Simulation summary

When a neutral oxygen-site vacancy (next to 6 Mg) in Mg3ZnO4 (Pm-3m) (32-atom cell, from the pure elements) is calculated with r2SCAN (remark: doubtful: it includes the strain energy of another functional's geometry), the E_form is 7.49 eV.
When a neutral oxygen-site vacancy in K2TaNbO6 (Fm-3m) (30-atom cell, from the pure elements) is calculated with PBE (remark: doubtful: it includes the strain energy of another functional's geometry), the E_form is 5.70 eV.